Within transition-state theory on r²SCAN+rVV10, the reaction AlCH3(g) + H* → AlH(CH3)* (insertion in a surface bond) at a surface Si atom at a step's edge on step-and-terrace 4H-SiC(000$\bar{1}$) surface, H-covered, with a step height of one bilayer (periodic surface cell, 2.62 nm²) (remark: not checked against measurements) is found to have a lg(r/s⁻¹) per free surface site, gas → TS, 1 Torr, 1100 °C of -0.1, a lg(r/s⁻¹) per free surface site, gas → TS, 1 Torr, 1350 °C of 0.4, a lg(r/s⁻¹) per free surface site, gas → TS, 1 Torr, 1600 °C of 0.8, a log k (base 10, s⁻¹) referenced to the adsorbed state, T = 1100 °C of 7.9 and a log k (base 10, s⁻¹) referenced to the adsorbed state, T = 1350 °C of 8.5. The etch step (*Si)SiF3 + H2O(g) → *SiH + SiF3(OH)(g) (H2O breaking the last Si-Si back bond; once the site has reacted with 2 HF) on slab of Si(110) whose top-layer atoms are each capped with one H (supercell cross-section 1.25 nm²) was studied in transition-state theory on rev-vdW-DF2//r²SCAN+rVV10 (remark: r2SCAN+rVV10 missed its lab check on barriers), where its common logarithm of the rate in s⁻¹ per empty site for crossing the barrier from the gas at 1 Torr and 25 °C equals -14.2, its common logarithm of the rate in s⁻¹ per empty site for crossing the barrier from the gas at 1 Torr and 250 °C equals -7.3, its common logarithm of the rate in s⁻¹ per empty site for crossing the barrier from the gas at 1 Torr and 600 °C equals -3.6 and its decadic logarithm of the barrier-crossing rate constant in s⁻¹ from the adsorbed state at 25 °C equals -8.2.